Calculations on CoF₆Zn (space group No. 148) with DFT-HSE06 yield a calculated lowest direct bandgap of 2.50 eV. Calculations on BaZnS2 (space group Pnma) with HSEsol yield a calculated lowest direct bandgap of 2.76 eV, a ρ_calc of 4.59 g/cm³ and an energy above the lowest-energy combination of other phases of 33 meV atom⁻¹. With DFT-HSE06, we obtain for Pt₂RbSe₃ (space group No. 166) a calculated lowest direct bandgap of 1.72 eV. With DFT-HSE06, we obtain for ordered Sn₀.₂₅Ge₀.₅Si₀.₂₅ (space group No. 122) a calculated lowest direct bandgap of 1.05 eV, a ρ_calc of 4.92 g/cm³ and an energy above the lowest-energy combination of other phases of 43 meV atom⁻¹. Calculations on N-melilite (N₄O₃Si₃Y₂) with DFT-HSE06 yield a calculated lowest direct bandgap of 4.80 eV and a calculated band gap with SOC of 4.10 eV. Calculations on orthorhombic dicalcium silicide (space group No. 62) with DFT-HSE06 yield a calculated lowest direct bandgap of 0.71 eV. When it is measured, the band gap is 0.9 eV (298 K). With DFT-HSE06, we obtain for Ba5OS4 (space group R-3m) a calculated lowest direct bandgap of 3.21 eV, a ρ_calc of 4.57 g/cm³ and an energy above the lowest-energy combination of other phases of 58 meV atom⁻¹. With DFT-HSE06, we obtain for thortveitite (scandium disilicate) (space group No. 12) a calculated lowest direct bandgap of 6.57 eV, a ρ_calc of 3.39 g/cm³ and an energy above the lowest-energy combination of other phases of -26 meV atom⁻¹. Experiment gives Sc2Si2O7 (C2/m) a density of 3.39 g/cm³. With DFT-HSE06, we obtain for Y3Au3Sb4 (space group I-43d) a calculated lowest direct bandgap of 1.12 eV, a ρ_calc of 9.26 g/cm³ and an energy above the lowest-energy combination of other phases of -59 meV atom⁻¹. In experiments on it, the density is 9.35 g/cm³ (directly measured density). Calculations on monoclinic lithium stannate with r2SCANh yield a calculated lowest direct bandgap of 5.23 eV, a ρ_calc of 5.08 g/cm³ and an energy above the lowest-energy combination of other phases of 6 meV atom⁻¹. In the lab, it shows a density of 4.98 g/cm³ (β, single crystal, X-ray density, X-ray diffraction). With r2SCAN0, we obtain for benitoite-type BaO₉Si₄ a calculated lowest direct bandgap of 7.51 eV, a calculated band gap with SOC of 7.29 eV, a ρ_calc of 3.86 g/cm³ and an energy above the lowest-energy combination of other phases of 7 meV atom⁻¹. Calculations on K₂O₉Si₃Ti (space group No. 146) with DFT-HSE06 yield a calculated lowest direct bandgap of 5.39 eV. Calculations on AgCuZnGeTe4 (space group I-4) with DFT-HSE06 yield a calculated lowest direct bandgap of 1.01 eV, a calculated band gap with SOC of 0.78 eV, a ρ_calc of 5.85 g/cm³ and an energy above the lowest-energy combination of other phases of -3 meV atom⁻¹. Calculations on polar Dion–Jacobson phase CsNb₂NdO₇ with HSEsol (remark: 4f levels left out) yield a calculated lowest direct bandgap of 4.11 eV. Calculations on Na₂PdS₂ (space group No. 36) with HSE06+D3 yield a calculated lowest direct bandgap of 2.68 eV, a calculated band gap with SOC of 2.08 eV, a ρ_calc of 3.87 g/cm³ and an energy above the lowest-energy combination of other phases of -33 meV atom⁻¹. With DFT-HSE06, we obtain for AgMg2InS4 (space group Cm) a calculated lowest direct bandgap of 1.74 eV, a calculated band gap with SOC of 1.72 eV, a ρ_calc of 3.50 g/cm³ and an energy above the lowest-energy combination of other phases of 32 meV atom⁻¹.